Q: What does Slack's formula on r2SCAN's elastic constants give for Mo2O3(PO4)2 [Fmm2]?
A: The Slack-model lattice thermal conductivity κL at room temperature is 1.1 W/m·K.

Task: estimate the Slack's formula on r2SCAN's elastic constants result for Mg4 N12 P6 Te1 [I-43m, no. 217].
Answer: Slack-model lattice thermal conductivity κL at room temperature 8.0 W/m·K

Task: estimate the Slack's formula on r2SCAN's elastic constants result for orthorhombic chromium vanadate [Cmcm, no. 63].
Answer: Slack-model lattice thermal conductivity κL at room temperature 10.6 W/m·K

Q: What does Slack's formula on r2SCAN+U's elastic constants give for Ni1 O3 Ra1 [P6_3/mmc, no. 194]?
A: The Slack-model lattice thermal conductivity κL at room temperature is 1.6 W/m·K.

Q: What does Slack's formula on r2SCAN+rVV10's elastic constants give for CuCdMnPtO6 [Pmma]?
A: The Slack-model lattice thermal conductivity κL at room temperature is 2.9 W/m·K.